[HSE06] θ-Al2O3 (C2/m), N on O's site next to interstitial H, charge +1, spin 1/2, on the O site with 3 Al at a mean 1.79 Å, about C1 symmetry, nucleus: Al with 3 O at 1.72 to 1.85 Å and 1 N at 1.82 Å, 1.82 Å from the atom with the most spin (remark: this charge is never the stable one): ²⁷Al quadrupolar coupling constant = 13.3 MHz, quadrupolar asymmetry parameter ηQ = 0.50, ∫(ρ↑ − ρ↓) dV over the atom's Voronoi cell = 0.005 electrons, PAW-sphere s spin population of the atom = -0.004 electrons, p-orbital spin population in the atom's PAW sphere = -0.004 electrons, Nd↑ − Nd↓ in the atom's PAW sphere = 0.005 electrons
[r2SCAN] a-InGaO (In:Ga = 2:1), In atom (bonded to 6 O at 2.10 to 2.30 Å), undefected host, quenched structure no. 6 (remark: such values missed their lab check, which had only other elements; a learned potential made the glass): ¹¹⁵In nuclear quadrupole coupling constant (C_Q) = 178 MHz, ηQ = 0.19